The (110) surface of WMo2Cr in P4/mmm (8.7 Å film) was studied in DFT-LDA (remark: doubtful: it includes the strain energy of another functional's geometry), where its γ_surf equals 3.33 J/m2.

The (100) surface plane of VO2(R) (9.1 Å thick film) was studied in PBEsol+U (remark: doubtful: it includes the strain energy of another functional's geometry), where its γ_surf equals 0.49 J/m2.

Within vdW-DF-cx, the (100) surface plane of intermetallic Pd7In in I4/mmm (3.9 Å thick film) (remark: doubtful: it includes the strain energy of another functional's geometry) is found to have a γ_surf of 1.96 J/m2.

Within DFT-LDA, the (11-20) surface plane of rubidium hafnium fluoride Rb2HfF6 in P-3m1 (9.1 Å thick film) (remark: doubtful: it includes the strain energy of another functional's geometry) is found to have a γ_surf of 0.41 J/m2.

Within SevenNet-0 (machine-learned potential), the (010) surface plane of intermetallic LaAu6 in C2/c (7.8 Å thick film) is found to have a γ_surf of 0.77 J/m2.

Within PET-OMAD-S (machine-learned potential), the (11-20) surface of Ca4N2ClI in R-3m (9.2 Å film) is found to have a γ_surf of 0.81 J/m2.

The (101) surface plane of calcium copper arsenide CaCu8As4 in I4/m (7.1 Å thick film) was studied in optPBE-vdW (remark: doubtful: it includes the strain energy of another functional's geometry), where its γ_surf equals 0.86 J/m2.

Within r2SCAN+SOC, the (100) surface plane of gold thallium sulfide AuTlS2 in P4/mbm (7.4 Å thick film) is found to have a γ_surf of 0.16 J/m2.